compound, space group, case, functional, remark, result
In4AlP4Sb, #160, -1% [0001] uniaxial strain, PBEsol, -, "energy relative to the unstrained cell 0.844 meV/atom; uniaxial stress, positive in tension -1.026 GPa"
Y8Pd, #189, "biaxially strained by -2.4% in the (0001) plane, cell otherwise fixed", MEAM (force field), -, "energy relative to the unstrained cell 13.40 meV/atom; mean in-plane stress, positive in tension -3.063 GPa"
Zr2V2B3, #12, "biaxial ε∥ = -1%, (010) plane", MACE-MPA-0 (machine-learned potential), -, "energy relative to the unstrained cell 2.080 meV/atom; mean in-plane stress, positive in tension -2.430 GPa"
Ca2WSeO8, #13, +1.5% [100] uniaxial strain, PET-OMAD-S+D3(BJ) (machine-learned potential), -, "energy relative to the unstrained cell 0.756 meV/atom; uniaxial stress, positive in tension 1.286 GPa"
Y6CoBiSb, #174, "biaxial ε∥ = +3%, (10-10) plane", PET-MAD-S 1.6 (machine-learned potential), -, "energy relative to the unstrained cell 10.80 meV/atom; mean in-plane stress, positive in tension 2.335 GPa"
potarite (PdHg), P4/mmm, +3% shear strain between [100] and [001], MACE-MPA-0 (machine-learned potential), -, energy relative to the unstrained cell 2.634 meV/atom; shear stress 1.558 GPa
ferruccite (NaBF4), Cmcm, "+2.4% uniaxial strain along [001], other dimensions held", PBEsol, -, "energy relative to the unstrained cell 0.483 meV/atom; uniaxial stress, positive in tension 1.301 GPa"
Ti4Mo, I4/m, +0.5% uniaxial strain along [100], PET-OMat-S (machine-learned potential), -, "energy relative to the unstrained cell 0.105 meV/atom; uniaxial stress, positive in tension 0.416 GPa"
LiMgLa2Ru2Si4, #21, "biaxial ε∥ = -1.5%, (001) plane", SevenNet-l3i5 (machine-learned potential), -, "energy relative to the unstrained cell 3.377 meV/atom; mean in-plane stress, positive in tension -1.982 GPa"
Sr2ScTaO6, P4/mmm, +0.5% uniaxial strain along [001], PBEsol, -, "energy relative to the unstrained cell 0.225 meV/atom; uniaxial stress, positive in tension 1.393 GPa"
Sr4Te3, #166, -2.4% [1-100] uniaxial strain, PBEsol, -, "energy relative to the unstrained cell 2.522 meV/atom; uniaxial stress, positive in tension -0.837 GPa"
CZGSe, #31, "biaxial ε∥ = +1.6%, (100) plane", vdW-DF2, -, "energy relative to the unstrained cell 3.357 meV/atom; mean in-plane stress, positive in tension 1.350 GPa"
Fr2PdF5, #123, "biaxial ε∥ = +1%, (001) plane", PET-MAD-S 1.6 (machine-learned potential), -, "energy relative to the unstrained cell 0.634 meV/atom; mean in-plane stress, positive in tension 0.472 GPa"
Na3Ag3As2, R-3m, +3.6% uniaxial strain along [1-100], PET-OMAD-S (machine-learned potential), -, "energy relative to the unstrained cell 2.873 meV/atom; uniaxial stress, positive in tension 1.103 GPa"
CaLaPd2As2, #164, "biaxial ε∥ = -1.5%, (0001) plane", SevenNet-l3i5 (machine-learned potential), -, "energy relative to the unstrained cell 4.979 meV/atom; mean in-plane stress, positive in tension -2.408 GPa"
SrMg2Hg6, #71, "biaxially strained by +3.6% in the (001) plane, cell otherwise fixed", PET-OMAD-S (machine-learned potential), doubtful: it relaxed to a cell whose proportions differ from the given one's by over 8%, "energy relative to the unstrained cell 14.93 meV/atom; mean in-plane stress, positive in tension 2.515 GPa"
Ni4AgPdSn8, #12, "biaxial ε∥ = -2%, (001) plane", MACE-MPA-0 (machine-learned potential), -, "energy relative to the unstrained cell 6.032 meV/atom; mean in-plane stress, positive in tension -2.386 GPa"
Nb15In, Pm-3m, +1.5% shear strain between [001] and [110], PET-OMat-S (machine-learned potential), -, energy relative to the unstrained cell 0.080 meV/atom; shear stress 0.126 GPa
C4H8I4Sn, P-421c, +0.5% biaxial strain in the (110) plane, MACE-MPA-0+D3(BJ) (machine-learned potential), doubtful: it relaxed to a cell whose proportions differ from the given one's by over 8%, "energy relative to the unstrained cell 0.056 meV/atom; mean in-plane stress, positive in tension 0.089 GPa"
CaTcF6, #148, "biaxial ε∥ = -1%, (0001) plane", PET-MAD-S 1.6 (machine-learned potential), -, "energy relative to the unstrained cell 0.381 meV/atom; mean in-plane stress, positive in tension -0.339 GPa"
CsVN2, Fd-3m, -0.5% uniaxial strain along [110], PET-OMat-S+D3(BJ) (machine-learned potential), -, "energy relative to the unstrained cell 0.140 meV/atom; uniaxial stress, positive in tension -0.552 GPa"
Mo2IrAg2Pt3, #25, -1% [001] uniaxial strain, PET-OMat-S (machine-learned potential), -, "energy relative to the unstrained cell 1.428 meV/atom; uniaxial stress, positive in tension -2.479 GPa"
Fe3Ni, #10, -1% [100] uniaxial strain, SevenNet-l3i5 (machine-learned potential), -, "energy relative to the unstrained cell 0.963 meV/atom; uniaxial stress, positive in tension -2.762 GPa"
NbCoSe2, #115, "biaxial ε∥ = +1.2%, (001) plane", rVV10, -, "energy relative to the unstrained cell 2.360 meV/atom; mean in-plane stress, positive in tension 1.509 GPa"